[HSE06 ΔSCF on r2SCAN geometries] hafnon (hafnium silicate), hydrogen interstitial adjacent to the oxygen vacancy, charge -1, atom: Si with 3 O at 1.68 to 1.71 Å, 1.4 Å from the defect (remark: such values missed their lab check; the frozen core may make Si's shifts 10 to 20% too large): Si 2p core-level binding energy shift from the defect-free crystal = -1.86 eV
[RPBE on r2SCAN geometries] cubic PtAl2 (platinum dialuminide) (space group Fm-3m, No. 225), germanium diffusion via vacancies, substitutional on the Al site, paired with V_Al (remark: the same calculation in r2SCAN missed its lab check): Q at fixed vacancy concentration = 0.93 eV
[r2SCAN] amorphous In-Ga oxide (In:Ga = 1:2), Ga atom (bonded to 5 O; 3.21 Å from the defect) at interstitial H (charge -1; as H on metal; nearest metals In at 1.9 Å, In at 2.0 Å, Ga at 3.2 Å, Ga at 3.2 Å and In at 3.5 Å) (remark: not checked against measurements; a learned potential made the glass; usually not the lowest form at this charge; includes a lasting rearrangement of the glass; without the cell's charged background, about 0.2 eV higher per unit of positive charge; with the core hole its sign may differ): Ga 1s XPS binding energy shift (initial-state approximation) referenced to the mean of all Ga sites in the defect-free film = -0.06 eV, initial-state ΔBE(Ga 1s) vs. the same atom without the defect = 0.06 eV
[r2SCAN] Si (space group Fd-3m), interstitial Au at the 90° Shockley partial, Burgers vector 1/6⟨112⟩, line along ⟨110⟩, glide plane (111), core structure: glide set, with the single-period reconstruction, one defect per 15.4 Å of line (remark: this method missed its lab check; the clean core has a lower form, which was corrected for): defect–dislocation interaction energy, attraction counted as positive, Fermi energy 0.08 eV above the valence band edge = 1.51 eV, defect–dislocation interaction energy, attraction counted as positive, Fermi energy 0.59 eV above the valence band edge = 1.91 eV
[r2SCAN on HSE06 geometries] monoclinic hafnium oxide, tungsten-on-hafnium substitution adjacent to a scandium-on-hafnium substitution, charge -1, spin 1, about C1 symmetry, nucleus: Sc with 7 O at 2.07 to 2.35 Å, part of the defect, 3.25 Å from the atom with the most spin: Voronoi spin population of the atom = 0.004 electrons
[r2SCAN ΔSCF on HSE06 geometries] all-amorphous SiO2-on-InGaZnO4 stack, O atom (bonded to 1 S at 1.53 Å and 1 Ga at 1.92 Å with an angle of 131°; bonded to the added S; 3.4 Å into the amorphous InGaZnO4 from the interface) at an O vacancy with added S (charge +6; 2.8 Å into the amorphous InGaZnO4 from the interface) in a stack (remark: atoms' shifts narrowly missed their lab check; one small model of the interface; includes a wider rearrangement of the stack; an unsure alignment; atoms move off their sites; the passivant doesn't stay bonded at the defect): O 1s BE shift vs. the same atom without the defect = 2.41 eV
[r2SCAN] a-In-Zn-O (cation ratio In:Zn = 1:1), O atom (bonded to 3 In and 1 Zn; 3.43 Å from the defect) at interstitial H (charge +1; as a hydroxyl; nearest metals In at 2.4 Å, Zn at 2.4 Å, In at 2.7 Å, Zn at 2.7 Å and In at 2.7 Å) (remark: such values missed their lab check; a learned potential made the glass; the sign means little, as η is near 1): ¹⁷O C_Q = 1.65 MHz, quadrupolar asymmetry parameter η_Q = 0.93
[r2SCAN+rVV10] hydroxylated α-Al2O3(0001), with 15.3 bridging OH per nm², gain peak (mostly the bend of OH bonded to two Al and Ti; the higher in wavenumber of 2 such) in the infrared difference spectrum (after less before, reacting groups only, field normal to the surface, 20 cm-1 line width) of the step O-SiMe3* + TiCl4 → O-TiCl3* + SiMe3Cl (earlier: SiMe3(NMe2) binds at O-H and loses NMe2 as HNMe2), 1.4 nm² cell (remark: not checked against measurements; the product may have lower forms): IR intensity increase ΔI per cell, as one line of the same peak height = 4.1 km/mol